{"compound": "low-density a-InGaZnO4 (ρ = 5.24 g/cm³)", "system": "Ga atom (bonded to 4 O; 3.58 Å from the defect) at interstitial H (charge +1; as a hydroxyl; nearest metals Ga at 2.5 Å, Zn at 2.7 Å, In at 2.9 Å, Ga at 3.0 Å and In at 3.0 Å)", "method": "HSE06 on r2SCAN geometries", "remark": "such values missed their lab check; a learned potential made the glass", "NQCC C_Q for Ga-71 [MHz]": 12.3}